Calculations on an F atom (in C5HF6O2; bonded to C; F-C 1.35 Å; one of 3 alike) of reacted hexafluoroacetylacetone (enol) (split into C5HF6O2 (on Hf and O) and H (on O)) on bare monoclinic-phase HfO$_{2}$ (001) substrate (surface coverage 0.95 nm⁻²) with PBEsol ΔSCF on r²SCAN+rVV10 geometries (remark: not checked against measurements; the surface is metastable, as it has a lower form; other products may be lower) yield a ΔE$_{B}$(F 1s) vs. F bonded to C in gas-phase Hhfac, mean of 3 alike atoms of -1.84 eV.
With PBEsol ΔSCF on r²SCAN geometries, we obtain for a F dopant on an O site paired with a Si dopant on a Zr site in baddeleyite (zirconium oxide) (charge -1, on the O site with 4 Zr at 2.15 to 2.27 Å, atom: F with 3 Zr at 2.19 to 2.29 Å, 3 O at 2.44 to 2.59 Å and 1 Si at 2.71 Å, part of the defect) (remark: such values missed their lab check, which had only other elements) a ΔE$_{B}$(F 1s) relative to F_O (q = +1) of -0.76 eV.
With PBEsol ΔSCF on r²SCAN+rVV10 geometries, we obtain for an F atom (bonded to C; F-C 1.34 Å; one of 3 alike) of intact adsorbed hexafluoroacetylacetone (enol) on bare Mo(110) slab (surface coverage 0.89 nm⁻²) (remark: not checked against measurements) a core-level F 1s binding-energy shift (relative to F bonded to C in gaseous Hhfac, F-C 1.35 Å, after adding the adsorbate-free surface's work function) of -2.03 eV.
With r²SCAN ΔSCF on r²SCAN+rVV10 geometries, we obtain for an F atom (bonded to Mo; F-Mo 1.82 Å; one of 2 alike) of intact adsorbed MoF6 on clean GaN(10$\bar{1}$0) (surface coverage 1.01 nm⁻²) (remark: not checked against measurements; less sure, as electrons probably drifted into a level that the hole pulls down) a F 1s XPS chemical shift referenced to the F atom bonded to Mo in the free MoF$_{6}$ molecule of -3.19 eV and a final-state contribution to the F 1s core-level shift relative to F bonded to Mo in gas-phase MoF$_{6}$ of -2.07 eV.
With r²SCAN ΔSCF on r²SCAN+rVV10 geometries, we obtain for an F atom (bonded to W; F-W 1.83 Å) of intact adsorbed WF6 on partially F-terminated AlN(0001) (three F to every four top Al atoms) (surface coverage 1.00 nm⁻²) (remark: not checked against measurements; the slab has an unscreened polarization field; a bond of the surface opens; less sure, as electrons probably drifted into a level that the hole pulls down) a F 1s XPS chemical shift referenced to the F atom bonded to W in the free WF$_{6}$ molecule of -0.58 eV and a final-state contribution to the F 1s core-level shift relative to F bonded to W in gas-phase WF$_{6}$ of -1.29 eV.
With HSE06 ΔSCF on r²SCAN+rVV10 geometries, we obtain for an F atom (bonded to Ti of the surface; F-surface Ti 1.95 Å) of reacted NF3 (split into NO (with O from the slab, with no bond to the surface) and 3 × F (on Ti)) on pristine (101) facet of anatase TiO$_{2}$ (surface coverage 0.86 nm⁻²) (remark: not checked against measurements; other products may be lower; less sure, as electrons probably drifted into a level that the hole pulls down) a F 1s XPS chemical shift referenced to the F atom bonded to N in the free NF$_{3}$ molecule of -5.02 eV.
Calculations on an F atom (bonded to In of the surface) of the adsorbed product of the step WF6 → WF5* + F* on clean InAs(110) (surface coverage 0.64 nm⁻²) with r²SCAN ΔSCF on r²SCAN+rVV10 geometries (remark: not checked against measurements; the product may have lower forms) yield a F 1s XPS chemical shift referenced to the F atom bonded to W in the free WF$_{6}$ molecule of -6.11 eV, a F 1s CLS in the initial-state approximation, relative to F bonded to W in isolated WF$_{6}$ molecules of -4.12 eV and a final-state contribution to the F 1s core-level shift relative to F bonded to W in gas-phase WF$_{6}$ of -1.99 eV.
With r²SCAN ΔSCF on r²SCAN+rVV10 geometries, we obtain for an F atom (bonded to Cu of the surface; one of 2 alike) of reacted NF3 (split into NO (with O from the slab, with no bond to the surface) and 3 × F (on Cu)) on bare Cu2O(111) (coverage 0.81 per nm²) (remark: not checked against measurements; another termination may be more stable; the surface is metastable, as it has a lower form; includes a rearrangement of the slab; other products may be lower; less sure, as electrons probably drifted into a level that the hole pulls down) a F 1s XPS chemical shift referenced to the F atom bonded to N in the free NF$_{3}$ molecule of -6.98 eV and a final-state contribution to the F 1s core-level shift relative to F bonded to N in gas-phase NF$_{3}$ of -3.20 eV.